Crystal & Space group & Case & Theory & Remark & Result \\
\hline
the reaction N2O* → NO* + N* on Mo(110) precovered with 4.5 N(CH3)2 per nm² & - & 1.12 nm² cell & r2SCAN+rVV10//rev-vdW-DF2 & the same calculation in rev-vdW-DF2 missed its lab check on clean surfaces' barriers; the layer rearranges into a higher form than its reference, and a lower one may exist; no saddle, as the path falls straight to the products & maximum energy along the proposed path relative to the separately adsorbed products 2.90 eV \\
cubic boron arsenide & F-43m, cubic & (As_B–Be_B) defect complex, charge +1, atom: As with 4 As at 2.34 to 2.36 Å, part of the defect & HSE06 ΔSCF on r2SCAN geometries & such values missed their lab check; one k-point can split like atoms by about 0.3 eV & change in arsenic 3d binding energy from its perfect-crystal value 1.37 eV \\
zinc-blende indium phosphide & F-43m, cubic & point defect Ir_In, charge +2, atom: P with 1 Ir at 2.27 Å and 3 In at 2.66 Å, 2.3 Å from the defect & r2SCAN ΔSCF & such values missed their lab check, which had only other elements; one k-point can split like atoms by about 0.3 eV & change in phosphorus 2p binding energy from its perfect-crystal value 1.04 eV; initial-state term of ΔEB(P 2p) (defective minus perfect crystal) 1.24 eV; final-state contribution to the P 2p core-level shift relative to the perfect crystal -0.20 eV \\
surface reaction CH2CHCHC_ads → CHCHCHC_ads + H_ads on C54-type TiSi2(131) terminated by both Si and Ti atoms (axis convention a < b < c) & - & - & r2SCAN+rVV10//rev-vdW-DF2 & the same calculation in rev-vdW-DF2 missed its lab check; the barrier may be far too high, as the path may not begin at the reactant's lowest pose & activation barrier relative to the adsorbed reactant 1.11 eV \\
Ge(111):H (1 H per top Ge) & - & etch step (*Ge)GeH2Cl + H2O(g) → *GeH + GeH2Cl(OH)(g) (H2O breaking the last Ge-Ge back bond), 1.25 nm² cell & HSE06-D3(BJ)//r2SCAN+rVV10 & its k-points omit Γ, so the gap may be too wide & calculated HOMO–LUMO gap of the thin slab before the step, including surface states 1.82 eV; highest occupied level of the slab relative to the vacuum level before reaction -5.11 eV; vacuum-referenced lowest unoccupied eigenvalue of the slab prior to the step -3.29 eV; calculated thin-slab band gap including surface states at the transition state 1.79 eV; calculated electronic band gap of the thin slab model at the end of the step, including surface states, with any evolved gas removed 1.82 eV; E_HOMO − E_vac of the slab (after the step, any gaseous product desorbed) -4.87 eV \\
near-interface O vacancy in the La-doped HfO2/SiO2/Si(001) gate stack & - & 4.8 Å into the amorphous HfO2 from interface 2, the first interface of SiO2 with HfO2, total charge 0, reaction: the O vacancy + H2 → 2 H on its cations & HISS & one path at one site in one model; the reactants have a lower arrangement; not checked against measurements & Ea (forward) 0.34 eV; reaction energy (negative = exothermic) -2.21 eV \\
single In adatom on free-standing pristine graphene under 4% biaxial tensile strain & - & - & RPBE on r2SCAN+rVV10 geometries & the same calculation in r2SCAN+rVV10 missed its lab check & E_sheet + E_free atom − E_sheet+atom at the most stable site 0.73 eV; energy at the penetration transition state, referenced to the free atom 9.93 eV \\
α-quartz silica & - & (Hf_Si–Cu_i) defect complex, charge 0, spin 1/2, about C1 symmetry, nucleus: O with 1 Si at 1.59 Å and 1 Hf at 1.93 Å, 4.04 Å from the atom with the most spin & PBEsol on HSE06 geometries & this charge is never the stable one & isotropic ¹⁷O HFCC -17.2 MHz; ¹⁷O dipolar hyperfine coupling T (A∥ = a_iso + 2T) -0.90 MHz; electric quadrupole interaction constant eQV_zz/h of O-17 -2.61 MHz; spin-up minus spin-down electron count in the atom's Voronoi cell 0.009 electrons \\
aqueous-phase attack of the HF2⁻ ion that cleaves the Si–N bond of SiF3-N(SiH3)2 (a cluster representing silicon nitride) & - & 4 further explicit waters, etchant at 1 mol/L, associative path & ωB97M-V/C-PCM//B3LYP-D4 & this method missed its lab check; the change with temperature is unreliable; ωB97M-V's Si-N barriers are far below those from measured etch rates & decadic logarithm of the Eyring–Polanyi rate per bond in s⁻¹ at 80 °C with etchant at 1 mol dm⁻³ 7.0 \\
amorphous InGaZnO_x (In/Ga/Zn molar ratio 3/2/1) & - & O atom (bonded to 2 In and 1 Zn at 1.90 to 2.10 Å), defect-free, quenched sample 6 & LAK on r2SCAN geometries & such values missed their lab check; a learned potential made the glass & ¹⁷O C_Q 4.10 MHz \\
gold & Fm-3m, cubic & isolated [110] wire in vacuum, 2.3 nm in diameter,, 69 atoms per repeat & DFT (r2SCAN) & not checked against measurements & energy ΔE above the bulk crystalline phase (T = 0 K) 0.187 eV atom⁻¹; effective surface energy γ_eff at 0 K (excess energy per nominal area) 0.98 J m⁻² \\
orthorhombic Sb2Se3 & Pnma & interstitial Li, in the growth that favours it most, with chemical potentials relative to the elements of -1.93 eV for Li & r2SCAN+rVV10 with HSE06 band edges & a lower state may be missing; not checked against measurements & formation energy E_f of the defect with charge +1 for a Fermi level at the top of the valence band -0.35 eV; formation energy for EF in the middle of the band gap 0.35 eV \\